Calculated properties

We ran r2SCAN meta-GGA on KIO3 (space group I-42m) and found that its magnetic moment is 0.00 μB per atom.